Computed values

Formula  Space group  System  Functional  Calculated minimum direct energy gap [eV]
AgBiS2  R-3m  (11-20) surface, 6.2 Å film  HSE06  1.290